| crystal | symmetry | case | theory | (V − V$_0$)/V$_0$ [%] |
|---|---|---|---|---|
| AlAsGa$_2$N$_4$ | No. 115 | pressurized to 9 GPa | GGA-PBEsol | -4.878 |
| LiNiOS | R3m | at 16 GPa | GGA-PBEsol | -13.07 |
| AgF$_{12}$LiSb$_2$ | No. 166 | pressurized to 7.5 GPa | GGA-PBEsol | -13.64 |
| Cd$_3$O$_8$Sn$_3$Zn$_2$ | No. 99 | pressurized to 2 GPa | PBE+D3(BJ) | -8.179 |
| Si3C2Ge | P3m1 | at 1.5 GPa | rev-vdW-DF2 | -1.689 |
| ordered Si$_{0.5}$Ge$_{0.5}$ | No. 156 | pressurized to 1 GPa | GGA-PBE | -1.289 |
| AuGaTe$_2$ | No. 166 | pressurized to 1 GPa | GGA-PBE | -1.568 |
| IP$_2$S$_4$Sc | No. 123 | pressurized to 3 GPa | r2SCAN meta-GGA | -5.119 |
| CSi3 | P-4m2 | at 9 GPa | GGA-PBE | -6.217 |
| CoNi4Si10 | I4/m | at 2.5 GPa | r2SCAN meta-GGA | -1.389 |
| chalcopyrite copper indium diselenide | No. 122 | pressurized to 2 GPa | GGA-PBEsol | -2.913 |
| AgCuPdSn | No. 160 | pressurized to 12 GPa | r2SCAN meta-GGA | -7.654 |
| Ge$_2$NiPd$_2$Ru | No. 187 | pressurized to 7.5 GPa | GGA-PBEsol | -3.371 |
| hexagonal Ni2In | P63/mmc | at 4 GPa | r2SCAN meta-GGA | -2.382 |
| trigonal SnReS₃Se | P3m1, no. 156 | at 1 GPa | rVV10 | -2.554 |
| ordered Ge$_{0.2}$Sn$_{0.8}$S$_{0.4}$Te$_{0.6}$ | No. 107 | pressurized to 0.5 GPa | r2SCAN meta-GGA | -1.390 |
| HfZrO4 | P4/mmm | at 2 GPa | GGA-PBE | -0.803 |
| AgAu$_6$In$_2$Pd | No. 156 | pressurized to 1 GPa | GGA-PBE | -1.016 |
| FeLaS$_3$ | No. 160 | pressurized to 1.5 GPa | GGA-PBE | -4.518 |
| gamma-titanium monohydride | No. 131 | pressurized to 2.5 GPa | DFT-LDA | -1.688 |
| Ce$_2$O$_6$ScY | No. 156 | pressurized to 2 GPa | GGA-PBEsol | -1.434 |
| Al$_2$HfO$_6$Sr | No. 123 | pressurized to 5 GPa | GGA-PBEsol | -2.272 |
| C$_2$CrTa | No. 187 | pressurized to 20 GPa | GGA-PBE | -6.820 |
| ordered WS$_{1.5}$Se$_{0.5}$ | No. 156 | pressurized to 4.5 GPa | PBE+D3(BJ) | -6.161 |